clean rutile-TiO$_2$(110) slab, O atom (in ClMoO2; bonded to Mo) of reacted MoO2Cl2 (split into ClMoO2 (on O and Ti) and Cl (on Ti)), θ = 0.87 nm⁻² / r2SCAN ΔSCF on r2SCAN+rVV10 geometries (remark: not checked against measurements; other products may be lower) / core-level O 1s binding-energy shift (relative to O bonded to Mo in gaseous MoO2Cl2): -1.28 eV / initial-state part of the O 1s shift (relative to O bonded to Mo in gaseous MoO2Cl2): 0.22 eV / final-state (screening) part of the O 1s shift (relative to O bonded to Mo in gaseous MoO2Cl2): -1.50 eV
amorphous GaZnO_x (Ga/Zn = 1/5), Zn atom (bonded to 4 O at 1.96 to 2.06 Å) (the 2nd highest in coupling of 3 such), undefected host, quenched structure no. 4 / HSE06 on r2SCAN geometries (remark: such values missed their lab check; a learned potential made the glass) / quadrupole coupling C_Q of ⁶⁷Zn: 20.2 MHz
amorphous In-Ga-Zn oxide (In:Ga:Zn = 4:1:1), O atom (bonded to 2 In and 1 Ga; 2.76 Å from the defect) at an O vacancy holding two H (charge +2; as one H on metal and a hydroxyl; the missing O was bonded to 4 In; nearest metals In at 2.1 Å, In at 2.3 Å, In at 2.5 Å, In at 2.6 Å and Ga at 3.3 Å) / DFT (r2SCAN) (remark: such values missed their lab check; a learned potential made the glass) / quadrupole coupling C_Q of ¹⁷O: 5.64 MHz / field-gradient asymmetry η: 0.20
amorphous InGaO_x (In/Ga = 3/1), O atom (bonded to 3 In; 2.70 Å from the defect) at an O vacancy holding one H (charge -1; as H on metal; the missing O was bonded to 4 In; nearest metals In at 1.7 Å, In at 2.3 Å, In at 2.4 Å, In at 2.7 Å and In at 3.2 Å) / HSE06 on r2SCAN geometries (remark: such values missed their lab check; a learned potential made the glass; it may ionize in a larger cell; metals trap two of the electrons, and in HSE06 such forms are almost never as stable as charge +1) / quadrupole coupling C_Q of ¹⁷O: 4.88 MHz
cuprite cuprous oxide, complex of a Cl substitutional on O and a Cl substitutional on O (Cl$_{O}$–Cl$_{O}$), in the q = 0 charge state / DFT (r2SCAN) / Bader charge of Cu (mean over 3 atoms 4.0 Å from the defect's centre): 0.57 e / Bader charge of Cu (one atom 4.6 Å from the defect's centre): 0.23 e / Bader charge of O (one atom 4.6 Å from the defect's centre): -1.10 e / Bader charge of Cu (mean over 2 atoms 4.8 Å from the defect's centre): 0.59 e / Bader charge of Cu (mean over 2 atoms 5.5 Å from the defect's centre): 0.56 e
amorphous InGaZnO$_4$ with 6.9 OH/nm², band of the bend of OH bonded to Ga and In (the higher in wavenumber of 2 such; one mode per cell) at the reacting site before the step O-MoO2Cl* + H2O → O-MoO2(OH)* + HCl (earlier: MoO2Cl2 binds at O-H and loses Cl as HCl), A$_{cell}$ = 1.2 nm² / r2SCAN+rVV10 (remark: not checked against measurements; one small patch, and a learned potential made the glass) / infrared intensity (per cell, field normal to the surface): 0.4 km/mol
hydroxylated wurtzite ZnO(10-10), with 3.0 terminal OH, 3.0 bridging OH and 3.0 H2O per nm², etch step *Zn + *OH + HI(g) → *Zn-I + H2O(g) (HI turning OH into H2O), 1.34 nm² slab model / RPBE//r2SCAN+rVV10 (remark: not checked against measurements) / adsorption energy before reaction (negative if bound): 0.24 eV / reaction energy (from the separated reactants to the separated products): -0.91 eV / reaction energy (from the separated reactants to the adsorbed products, before desorption): -0.41 eV / desorption energy of the gaseous product: -0.50 eV
cleavage of the Mo–O bond by HCl in water for the MoO$_2$(OH)-OMoO$_2$OH cluster model of MoO$_3$, 3 additional explicit water molecules, 1 M preassociated etchant, incoming ligand binds to the metal first / LC-ωPBE-D3(BJ)/SMD//B3LYP-D4 (remark: this method missed its lab check; the change with temperature is unreliable; the metal has fewer neighbors than in many solids, so may react far more easily than its film; the metal may hold too few waters; ωB97M-V's barriers on metals are below measured ones; forms with a further bridge, which can be much lower, were left out) / log10 of the Eyring rate per bond in s⁻¹ (80 °C, 1 mol/L of preassociated etchant): 6.3